Simulation summary

At the DD-PBE0 on HSE06 geometries level, a N_i center in bixbyite indium(III) oxide (space group Ia-3, no. 206) (charge +1, spin 1, about C1 symmetry) shows a net spin on all the In atoms of 0.07 electrons, a net spin on all the N atoms of 1.12 electrons and a net spin on all the O atoms of 0.81 electrons. According to optB88-vdW//rev-vdW-DF2, adsorbed CH3NH2 on ε-TaN(10-11) (N termination) (remark: the same calculation in rev-vdW-DF2 missed its lab check) has an adsorption energy (negative if bound) of -1.93 eV and a formation energy (against CH4(g), NH3(g) and H2(g)) of -0.91 eV. At the PBE0-D3(BJ)//ωB97X-D3(BJ) level, the dissociation of an isolated CrOF4 molecule into CrOF3 and F⁻ upon capture of a free electron (remark: not checked against measurements; the double hybrid and the other functionals disagree) shows a thermochemical threshold energy at 0 K of -1.72 eV. At the ωB97M-V//r2SCAN+rVV10 level, CoCp(CO)2 adsorbed on bare α-quartz SiO2(0001), closed by siloxane bridges (coverage 0.70 per nm², intact) (remark: not checked against measurements) shows an adsorption energy (negative if bound) of -0.56 eV. At the DFT-PBEsol level, a free-standing 0.68 nm thick (111) film of Pt (space group Fm-3m) (3 atomic layers) shows a relaxed interlayer spacing (layers 1 and 2 from the top) of 2.274 Å and a relaxed interlayer spacing (layers 2 and 3 from the top) of 2.274 Å. At the DFT-r2SCAN level, oxygen vacancy with incorporated hydrogen near the interface between amorphous Al2O3 and the amorphous InGaZnO4 beneath it (1.4 Å into the amorphous Al2O3 from interface 2) (remark: one site in one model; one charge is only metastable; the passivant doesn't stay bonded at the defect; includes a wider rearrangement of the stack; its depth differs with its charge; the same calculation in HSE06 missed its lab check) shows a transition level above valence band of amorphous InGaZnO4 (+3/+1) of 1.83 eV. According to optB88-vdW//r2SCAN+rVV10, the reaction Ru(dmbd)(CO)2* + H2 → Ru(dmbd)(CO)(H2)* + CO (with the co-reactant's H-H bond parted) on amorphous Si3N4 with 4.3 NH2 and 4.3 NH per nm², carrying the product of Ru(dmbd)(CO)3 → Ru(dmbd)(CO)2* + CO (1.16 nm² cell) (remark: not checked against measurements; its edge-sharing tetrahedra may be unusually reactive; one patch of a glass that a learned potential made; the ligand could probably leave far faster unaided; the slab has a lower form) has an activation barrier (from the adsorbed state) of 1.99 eV and a transition-state energy (relative to the separated reactants) of 1.88 eV. According to ωB97M-V/SMD//B3LYP-D4 with 12 explicit outer waters, the uncharged aqueous species [Hf(SO4)(OH)2(H2O)3] (octahedral, singlet, ligand bound by 1 sulfuryl O; ligand, in any protonation state: sulfate) has a total intrinsic atomic orbital charge on the outer waters of 0.17 e. According to r2SCAN-D4//ωB97X-D3(BJ), the reactant complex of the gas-phase abstraction Ru(EtCp)(dmpd) + CH3 → Ru(CH3C(CH2)CHC(CH2)CH2)(EtCp) + CH4 (doublet; dmpd: 2,4-dimethylpentadienyl) (remark: not checked against measurements) has an enthalpy at 298 K relative to the separated reactants of -17.6 kJ/mol. At the RPBE ΔSCF on r2SCAN+rVV10 geometries level, a Cl atom (bonded to 2 Ti of the surface) of adsorbed atomic Cl on bare, unpassivated (001) surface of the C54 polymorph of TiSi2 (coverage 0.64 per nm²) (remark: its lab check passed, but had no case like this; the thin slab distorts; the surface is metastable, as it has a lower form; includes a rearrangement of the slab; a bond of the surface opens) shows a core-level Cl 2p3/2 binding energy (from the Fermi level, calibrated to one measured line) of 198.75 eV. At the DFT-PBEsol level, an adsorbed Al6 cluster on fully H-capped 4H-SiC(0001) (one Si–H bond per top-layer Si) (unreacted with the surface) (remark: the same calculation in r2SCAN+rVV10 missed its lab check; a larger cell may hold a lower, longer shape) shows an energy of the heaped or upright form less the flat-lying form of -1.37 eV. At the r2SCAN with HSE06 band edges level, interstitial Ta in InAl7N8 (space group Cm) (an ordered alloy) (remark: a lower state may be missing; spin-orbit coupling matters here, and is left out; less sure for a partly filled d or f shell; an unsure finite-size correction; the host's gap may be too narrow) shows a transition level above valence band (+4/+3) of 1.75 eV, a transition level below conduction band (+4/+3) of 2.78 eV, a transition level above valence band (+3/+2) of 2.62 eV and a transition level below conduction band (+3/+2) of 1.91 eV. According to ωB97X-D3(BJ), the product complex of the gas-phase ligand exchange Ti(CH3)Cl3 + Al(CH3)3 → Ti(CH3)2Cl2 + Al(CH3)2Cl (singlet) has an entropy at 298 K and 1 bar relative to the separated reactants of -163.8 J/(mol K), a Cl-Al distance (additional bond between the two reactants) of 2.29 Å, a Cl-Al Mayer bond order (additional bond between the two reactants) of 0.60 and a total Hirshfeld charge on the first reactant's atoms of 0.01 e. At the DD-PBE0 on HSE06 geometries level, a Ni_Hf center in monoclinic hafnia (charge +1, spin 1/2, about C1 symmetry, nucleus: Ni with 6 O at 1.84 to 2.06 Å, part of the defect, 1.95 Å from the atom with the most spin) (remark: not checked against measurements; a lower, rearranged state exists; the ground state is unsure; the sign means little, as η is near 1) shows a quadrupole coupling eQVzz/h of ⁶¹Ni of -14.8 MHz. According to r2SCAN+rVV10 on rescaled r2SCAN geometries, interstitial O in CoAl (space group Pm-3m) (under 1 bar each of H2O and H2, if no compound forms) (remark: not checked against measurements; run without spin, though r2SCAN would give the crystal moments) has a log10 of the solubility in O atoms per host atom (100 °C) of -33.3, a log10 of the solubility in O atoms per host atom (400 °C) of -19.1 and a log10 of the solubility in O atoms per host atom (800 °C) of -12.4. At the r2SCAN-D4//ωB97X-D3(BJ) level, gaseous Rh(C2H4)(CO) (name: carbonyl(ethylene)rhodium) (remark: not checked against measurements) shows a vertical ionization energy of 8.26 eV, a vertical electron affinity of 1.46 eV, an adiabatic electron affinity of 1.70 eV and an anion vertical detachment energy of 1.83 eV. According to HSE06 on r2SCAN+rVV10 geometries, the 180° domain wall on (21-30) in wurtzite AgI (an IDB* with a kink every 2½ cells, whose step moves those kinks) (remark: not checked against measurements; small changes of the gap are unreliable) has a theoretical band gap (of a single domain, on the supercell's k-mesh) of 2.53 eV, a theoretical band gap (with the walls, on the supercell's k-mesh) of 2.46 eV, a valence band edge relative to a single domain's of -0.02 eV and a conduction band edge relative to a single domain's of -0.09 eV. According to DFT-HSE06, V_Si near the Si3N4/Si(001) interface (5.5 Å into the Si from interface 2, at a site bonded to 4 Si) (remark: one site in one model; this method missed its lab check) has a vertical level above valence band of Si (charge 0 to -1) of 1.26 eV, a relaxation energy after the vertical transition (charge 0 to -1) of 0.19 eV, a vertical level above valence band of Si (charge -1 to 0) of 0.84 eV, a relaxation energy after the vertical transition (charge -1 to 0) of 0.23 eV and a mass-weighted displacement ΔQ between the charge states (0/-1) of 2.5 amu^½ Å. At the rev-vdW-DF2 level, CHCHC adsorbed on Si-terminated ZrSi2(021) (axes c < a < b) (remark: this method missed its lab check) shows a formation energy (against CH4(g) and H2(g)) of 2.86 eV. At the r2SCAN+rVV10 level, a free-standing ZrO2 slab (parent phase: polar orthorhombic Pca21, orientation: (111), cation layers: 2) (polar axis c, with 1 × (F⁻ added on the positive face and O replaced by F on the negative face) per 46 Å² cell) (remark: not checked against measurements) shows a mean bond length of F bound to 1 cation (at the polarization's positive face) of 1.93 Å, a mean Bader charge of F bound to 1 cation (at the polarization's positive face) of -0.71 e, a mean bond length of O bound to 2 cations (at the polarization's positive face) of 1.98 Å, a mean Bader charge of O bound to 2 cations (at the polarization's positive face) of -1.24 e, a mean bond length of O bound to 3 cations (at the polarization's positive face) of 2.17 Å and a mean Bader charge of O bound to 3 cations (at the polarization's positive face) of -1.33 e. At the r2SCAN on HSE06 geometries level, a Cu_Si center in sinoite (disilicon dinitride oxide) (charge +1, spin 2, about C1 symmetry, nucleus: Cu with 1 O at 1.78 Å and 3 N at 1.85 to 1.97 Å, part of the defect and with the most spin) (remark: not checked against measurements) shows a quadrupole coupling eQVzz/h of ⁶³Cu of 25.5 MHz. According to optB88-vdW//rev-vdW-DF2, the surface reaction SiH4(ads) + Cl(ads) → SiH3(ads) + HCl(ads) on Mo(110) bearing 8.9 preadsorbed Cl per nm² (1.12 nm² cell) (remark: the same calculation in rev-vdW-DF2 missed its lab check on clean surfaces' barriers; the layer rearranges into a higher form than its reference, and a lower one may exist; a lower path, on which other bonds change too, may exist; only an estimate, as no saddle converged) has a reverse activation barrier from the separately adsorbed products of 1.18 eV. At the r2SCAN+rVV10//rev-vdW-DF2 level, O adlayer on the Si-terminated Mo3Si(110) surface (1.35 nm² cell) (remark: not checked against measurements; the surface itself rearranges; may be far too high, as forms that rebuild the surface were set aside) shows a mean formation energy per adsorbate (17.0 per nm², against O2(g)) of -3.19 eV. At the ωB97M-V/SMD//B3LYP-D4 with no outer waters level, the aqueous conversion of [Sn(C6H4O2)(OH)2(H2O)2] (octahedral, singlet, ligand bound by 2 phenolic O) to [Sn(C6H4O2)(OH)2(H2O)] (trigonal bipyramidal, singlet, ligand bound by 2 phenolic O) (balanced by liquid water; ligand, in any protonation state: catecholate) (remark: not checked against measurements) shows a standard Gibbs energy change at 25 °C of 18.0 kJ/mol. According to ωB97M-V/SMD//B3LYP-D4 with no outer waters, [Pt(H2O)4]²⁺ + C2H3N3 ⇌ [Pt(C2H3N3)(H2O)3]²⁺ + H2O in water (ligand, in any protonation state: 1,2,4-triazole) (remark: this method missed its lab check; the method's mean absolute error on like measurements is 8.1 log units) has a log10 of the binding constant at 25 °C of 12.0 and a standard Gibbs energy of reaction at 25 °C of -68.4 kJ/mol. According to TASK on r2SCAN+rVV10 geometries, the short-circuited RuO2(100)/Pca2_1-HfO2(001)/RuO2(100) heterostructure with each electrode terminated by its O plane (8 cation planes thick, rutile RuO2 strained to fit the film, abrupt single-domain model, polarization counted from cubic fluorite) (remark: the same calculation in HSE06 missed its lab check; an electrode reconstructed; sensitive to spin) has an electron barrier (interface that the polarization points away from) of 4.80 eV, an electron barrier (interface that the polarization points toward) of 2.94 eV, a hole barrier (interface that the polarization points away from) of 1.00 eV and a hole barrier (interface that the polarization points toward) of 2.86 eV. According to r2SCAN+rVV10 with HSE06 band edges, interstitial Ta in 3R-MoS2 (space group R3m) (remark: a lower state may be missing; spin-orbit coupling matters here, and is left out; less sure for a partly filled d or f shell; a charge may not be stable) has a transition level above valence band (+2/+1) of 0.64 eV and a transition level below conduction band (+2/+1) of 0.79 eV. At the detailed balance with unit sticking on optB88-vdW//rev-vdW-DF2 level, NO* on Si-terminated NbSi2(10-12) (remark: the same calculation in rev-vdW-DF2 missed its lab check on binding energies; the surface itself rearranges; some starts fell apart, so it may be short-lived) shows a log10 of the desorption rate constant in s⁻¹ (200 °C) of -13.1, a log10 of the desorption rate constant in s⁻¹ (300 °C) of -7.9 and a log10 of the desorption rate constant in s⁻¹ (400 °C) of -4.2. According to rev-vdW-DF2, AlH2(N(CH3)3) adsorbed on Al/Sc-terminated Al3Sc(111) has a net Bader charge on the adsorbate of -0.07 e, a work function change on adsorption (one adsorbate per 1.16 nm²) of -1.16 eV and a highest harmonic wavenumber of the adsorbate of 3048 cm-1. According to DFT-r2SCAN, the Ni_Ru–V_Ru complex in hcp ruthenium metal (in the lowest form on its migration path) (remark: a rival form or path lies close; the same calculation in PBEsol missed its lab check) has a lowest principal value of the elastic dipole (positive if it expands the crystal) of -14.8 eV, a middle principal value of the elastic dipole (positive if it expands the crystal) of -14.7 eV and a highest principal value of the elastic dipole (positive if it expands the crystal) of -10.8 eV. According to DFT (LDA), monoclinic (P21/c) HfO2 with V on 3.12% of the cation sites and N on 1.56% of the anion sites (stress-free, one quasi-random Hf31VO63N cell) has a mean static permittivity (at fixed strain) of 18.1, a lowest principal static permittivity (at fixed strain) of 14.9, a middle principal static permittivity (at fixed strain) of 19.3 and a highest principal static permittivity (at fixed strain) of 20.2. At the harmonic transition-state theory on optB88-vdW//rev-vdW-DF2 level, the splitting of Al(C2H5)2* into Al(C2H5)* and C2H5* on the Al3Ta(110) surface with aluminum as the outermost layer (remark: the same calculation in rev-vdW-DF2 missed its lab check on barriers; no saddle was found on the path) shows a log10 of the forward rate constant in s⁻¹ (200 °C) of 10.7, a log10 of the forward rate constant in s⁻¹ (300 °C) of 11.2, a log10 of the forward rate constant in s⁻¹ (400 °C) of 11.6 and a log10 of the backward rate constant in s⁻¹ (300 °C, per site at unit coverages) of 13.1.